DFT results

GGA-PBE predicts that AuInAsCl (space group Pmn2$_{1}$) (remark: doubtful) has a DOS near E$_{F}$ (about ±0.2 eV) of 0.130 states/eV per atom.

GGA-PBEsol predicts that the (001) surface plane of Mg$_{2}$Zn intermetallic (space group C2/m) (14.2 Å thick) has an electron work function of 3.53 eV.

mBJ predicts that a neutral Sn vacancy (site 6 of 6) in Sn3GeO8 (space group Pmm2) (24-atom cell) has a total spin moment per cell of 4 μ_B and a maximum local spin moment of 0.790 μ_B.

r²SCAN predicts that WC-type vanadium carbide(11-20) surface (8.4 Å thick) (remark: doubtful: it includes the strain energy of another functional's geometry) has a surface energy γ of 2.89 J m-2. Experimentally, VC (Fm-3m) has a mean surface energy of 1.35 J/m².